Simulation summary

Q: What does r2SCAN meta-GGA give for the LiCaPb (10-12) surface (P-6m2)?
A: The surface energy is 0.73 J/m².

Task: estimate the r2SCAN meta-GGA result for the RhCd2Pb (2 1 0) surface (Fm-3m) (remark: perhaps lowered by a distortion).
Answer: surface energy 0.16 J/m²